We ran r2SCAN meta-GGA on Au1 Cu5 Pd6 (Cmmm, no. 65) and found that its imaginary part of the interband dielectric function at 3 eV is 9.8 and its imaginary part of the interband dielectric function at 5 eV is 5.4.

We ran r2SCAN meta-GGA on ErFe2B2 (I4/mmm) and found that its imaginary part of the interband dielectric function at 3 eV is 14 and its imaginary part of the interband dielectric function at 5 eV is 7.6.

When Sc3CoGa3Sn2 (P-62m) is calculated with r2SCAN meta-GGA, the imaginary part of the interband dielectric function at 3 eV is 29 and the imaginary part of the interband dielectric function at 5 eV is 8.7.

When C5 Mo1 Ti4 (R-3m, no. 166) is calculated with r2SCAN meta-GGA, the imaginary part of the interband dielectric function at 3 eV is 23 and the imaginary part of the interband dielectric function at 5 eV is 12.

When Au1 Ni1 Rh1 Zn3 Zr3 (P-6, no. 174) is calculated with r2SCAN meta-GGA, the imaginary part of the interband dielectric function at 3 eV is 15 and the imaginary part of the interband dielectric function at 5 eV is 8.3.

We ran r2SCAN meta-GGA on H2 Pd1 Zr2 (I4/mmm, no. 139) and found that its imaginary part of the interband dielectric function at 3 eV is 8.1 and its imaginary part of the interband dielectric function at 5 eV is 10.

When Fe3 Ir1 Zr2 (R-3m, no. 166) is calculated with r2SCAN meta-GGA, the imaginary part of the interband dielectric function at 0.5 eV is 55, the imaginary part of the interband dielectric function at 0.75 eV is 44, the imaginary part of the interband dielectric function at 1 eV is 32, the imaginary part of the interband dielectric function at 1.25 eV is 32, the imaginary part of the interband dielectric function at 1.5 eV is 36 and the imaginary part of the interband dielectric function at 2 eV is 27.

When C2 In1 Mn4 Zn1 (P-6m2, no. 187) is calculated with r2SCAN meta-GGA, the imaginary part of the interband dielectric function at 0.5 eV is 45, the imaginary part of the interband dielectric function at 0.75 eV is 71, the imaginary part of the interband dielectric function at 1 eV is 34, the imaginary part of the interband dielectric function at 1.25 eV is 31, the imaginary part of the interband dielectric function at 1.5 eV is 25 and the imaginary part of the interband dielectric function at 2 eV is 21.

We ran r2SCAN meta-GGA on Ag1 Al1 Cu1 Zn1 (P4mm, no. 99) and found that its imaginary part of the interband dielectric function at 3 eV is 15 and its imaginary part of the interband dielectric function at 5 eV is 4.0.

When Ag1 Pd9 Ta2 (P4/mmm, no. 123) is calculated with r2SCAN meta-GGA, the imaginary part of the interband dielectric function at 0.5 eV is 13, the imaginary part of the interband dielectric function at 0.75 eV is 12, the imaginary part of the interband dielectric function at 1 eV is 27, the imaginary part of the interband dielectric function at 1.25 eV is 39, the imaginary part of the interband dielectric function at 1.5 eV is 36 and the imaginary part of the interband dielectric function at 2 eV is 41.

We ran r2SCAN meta-GGA on Ir2 Mg5 Y1 (Immm, no. 71) and found that its imaginary part of the interband dielectric function at 0.5 eV is 55, its imaginary part of the interband dielectric function at 0.75 eV is 40, its imaginary part of the interband dielectric function at 1 eV is 40, its imaginary part of the interband dielectric function at 1.25 eV is 33, its imaginary part of the interband dielectric function at 1.5 eV is 26 and its imaginary part of the interband dielectric function at 2 eV is 17.

We ran r2SCAN meta-GGA on Rh2HfGa (P4/mmm) and found that its imaginary part of the interband dielectric function at 3 eV is 14 and its imaginary part of the interband dielectric function at 5 eV is 16.

When Ga6 Pd1 Pt2 (P-3m1, no. 164) is calculated with r2SCAN meta-GGA, the imaginary part of the interband dielectric function at 0.5 eV is 51, the imaginary part of the interband dielectric function at 0.75 eV is 25, the imaginary part of the interband dielectric function at 1 eV is 21, the imaginary part of the interband dielectric function at 1.25 eV is 16, the imaginary part of the interband dielectric function at 1.5 eV is 8.5 and the imaginary part of the interband dielectric function at 2 eV is 5.4.

When Al1 C2 Cu1 V4 (P-6m2, no. 187) is calculated with r2SCAN meta-GGA, the imaginary part of the interband dielectric function at 0.5 eV is 59, the imaginary part of the interband dielectric function at 0.75 eV is 70, the imaginary part of the interband dielectric function at 1 eV is 38, the imaginary part of the interband dielectric function at 1.25 eV is 32, the imaginary part of the interband dielectric function at 1.5 eV is 24 and the imaginary part of the interband dielectric function at 2 eV is 16.

We ran r2SCAN meta-GGA on MgNiPd4Ga2 (P4/mmm) and found that its imaginary part of the interband dielectric function at 0.5 eV is 53, its imaginary part of the interband dielectric function at 0.75 eV is 70, its imaginary part of the interband dielectric function at 1 eV is 55, its imaginary part of the interband dielectric function at 1.25 eV is 50, its imaginary part of the interband dielectric function at 1.5 eV is 45 and its imaginary part of the interband dielectric function at 2 eV is 16.

We ran r2SCAN meta-GGA on Mg2NiRuSb2 (Ibam) and found that its imaginary part of the interband dielectric function at 3 eV is 11 and its imaginary part of the interband dielectric function at 5 eV is 7.2.

When Dy2 Si4 Ti3 (P4_12_12, no. 92) is calculated with r2SCAN meta-GGA, the imaginary part of the interband dielectric function at 0.5 eV is 67, the imaginary part of the interband dielectric function at 0.75 eV is 42, the imaginary part of the interband dielectric function at 1 eV is 25, the imaginary part of the interband dielectric function at 1.25 eV is 18, the imaginary part of the interband dielectric function at 1.5 eV is 19 and the imaginary part of the interband dielectric function at 2 eV is 17.

We ran r2SCAN meta-GGA on As1 Ni1 Se1 (Pca2_1, no. 29) and found that its imaginary part of the interband dielectric function at 0.5 eV is 53, its imaginary part of the interband dielectric function at 0.75 eV is 14, its imaginary part of the interband dielectric function at 1 eV is 16, its imaginary part of the interband dielectric function at 1.25 eV is 19, its imaginary part of the interband dielectric function at 1.5 eV is 19 and its imaginary part of the interband dielectric function at 2 eV is 20.

We ran r2SCAN meta-GGA on C1 Sc2 (Fd-3m, no. 227) and found that its imaginary part of the interband dielectric function at 3 eV is 4.9 and its imaginary part of the interband dielectric function at 5 eV is 8.4.

When Cu1 Pt9 Ti2 (P4/mmm, no. 123) is calculated with r2SCAN meta-GGA, the imaginary part of the interband dielectric function at 0.5 eV is 33, the imaginary part of the interband dielectric function at 0.75 eV is 37, the imaginary part of the interband dielectric function at 1 eV is 44, the imaginary part of the interband dielectric function at 1.25 eV is 50, the imaginary part of the interband dielectric function at 1.5 eV is 43 and the imaginary part of the interband dielectric function at 2 eV is 41.

When MnFe (Imma) is calculated with r2SCAN meta-GGA, the imaginary part of the interband dielectric function at 0.5 eV is 56, the imaginary part of the interband dielectric function at 0.75 eV is 35, the imaginary part of the interband dielectric function at 1 eV is 27, the imaginary part of the interband dielectric function at 1.25 eV is 29, the imaginary part of the interband dielectric function at 1.5 eV is 34 and the imaginary part of the interband dielectric function at 2 eV is 23.

When O1 Pd1 Sc3 (Cmcm, no. 63) is calculated with r2SCAN meta-GGA, the imaginary part of the interband dielectric function at 3 eV is 5.6 and the imaginary part of the interband dielectric function at 5 eV is 7.3.

When Mg2 N1 Sb1 (R-3m, no. 166) is calculated with r2SCAN meta-GGA, the imaginary part of the interband dielectric function at 3 eV is 5.2 and the imaginary part of the interband dielectric function at 5 eV is 11.

We ran r2SCAN meta-GGA on YMgNiPd (F-43m) and found that its imaginary part of the interband dielectric function at 3 eV is 3.9 and its imaginary part of the interband dielectric function at 5 eV is 6.7.

When As1 Ba5 Ga5 (P-6m2, no. 187) is calculated with r2SCAN meta-GGA, the imaginary part of the interband dielectric function at 3 eV is 15 and the imaginary part of the interband dielectric function at 5 eV is 4.6.

When Hf2 N1 (P-3m1, no. 164) is calculated with r2SCAN meta-GGA, the imaginary part of the interband dielectric function at 0.5 eV is 11, the imaginary part of the interband dielectric function at 0.75 eV is 17, the imaginary part of the interband dielectric function at 1 eV is 21, the imaginary part of the interband dielectric function at 1.25 eV is 19, the imaginary part of the interband dielectric function at 1.5 eV is 13 and the imaginary part of the interband dielectric function at 2 eV is 13.

We ran r2SCAN meta-GGA on Ba1 Pd1 Zn1 (P-6m2, no. 187) and found that its imaginary part of the interband dielectric function at 0.5 eV is 33, its imaginary part of the interband dielectric function at 0.75 eV is 32, its imaginary part of the interband dielectric function at 1 eV is 22, its imaginary part of the interband dielectric function at 1.25 eV is 20, its imaginary part of the interband dielectric function at 1.5 eV is 18 and its imaginary part of the interband dielectric function at 2 eV is 14.

When Sm (Fm-3m, no. 225) is calculated with r2SCAN meta-GGA, the imaginary part of the interband dielectric function at 0.5 eV is 32, the imaginary part of the interband dielectric function at 0.75 eV is 35, the imaginary part of the interband dielectric function at 1 eV is 37, the imaginary part of the interband dielectric function at 1.25 eV is 39, the imaginary part of the interband dielectric function at 1.5 eV is 27 and the imaginary part of the interband dielectric function at 2 eV is 17.

We ran r2SCAN meta-GGA on Ge3 La2 Pd4 Y1 (P-4m2, no. 115) and found that its imaginary part of the interband dielectric function at 0.5 eV is 46, its imaginary part of the interband dielectric function at 0.75 eV is 29, its imaginary part of the interband dielectric function at 1 eV is 25, its imaginary part of the interband dielectric function at 1.25 eV is 22, its imaginary part of the interband dielectric function at 1.5 eV is 19 and its imaginary part of the interband dielectric function at 2 eV is 12.

We ran r2SCAN+rVV10 on Al1 As4 Ba4 (P4_2/nmc, no. 137) and found that its imaginary part of the interband dielectric function at 3 eV is 5.5 and its imaginary part of the interband dielectric function at 5 eV is 8.3.

When Ag7 In2 Mg1 Sn2 (I4/mmm, no. 139) is calculated with r2SCAN meta-GGA, the imaginary part of the interband dielectric function at 3 eV is 7.2 and the imaginary part of the interband dielectric function at 5 eV is 3.3.

We ran r2SCAN meta-GGA on Ba2 In1 Pd6 Zn1 (R-3, no. 148) and found that its imaginary part of the interband dielectric function at 3 eV is 10 and its imaginary part of the interband dielectric function at 5 eV is 4.3.